Simulation summary

With r2SCAN+rVV10, we obtain for the (011) surface of Na2SnO2 (P-1) an ionisation energy of 3.92 eV.
Calculations on the (001) facet of Mg2MoO4 (magnesium molybdenum oxide) (P4122) with r2SCAN+U yield an energy change upon CO adsorption on a metal or metalloid ion of -1.03 eV.